Task: estimate the LDA result for As4Se3 (R-3m, no. 166) (external pressure of 3 GPa).
Answer: volume 20.3 Å³/atom

Task: estimate the r2SCAN+D3(BJ) result for SrTeSO6 (R3, no. 146).
Answer: volume 21.4 Å³/atom

Task: estimate the MS-B86bl result for Sr2PBr (I4_1/amd, no. 141).
Answer: volume 33.0 Å³/atom

Task: estimate the r2SCAN result for BaNiF6 (R-3m, no. 166) (-1% uniaxial deformation along [1-100]).
Answer: volume 13.4 Å³/atom

Q: What does PBEsol give for As2OSeS (P1, no. 1) (remark: doubtful: the cells may differ in a second way, such as a distortion that only some of them made, so their differences needn't come from the stated change)?
A: The volume is 20.4 Å³/atom.

Q: What does r2SCAN give for Na2TiCrS4 (P2/m)?
A: The volume is 18.3 Å³/atom.

Task: estimate the MS-B86bl result for InBN2 (P-4m2, no. 115) (external pressure of 1.5 GPa).
Answer: volume 10.0 Å³/atom

Q: What does r2SCAN give for MgLa2FeO6 (R-3, no. 148) (remark: doubtful)?
A: The volume is 11.8 Å³/atom.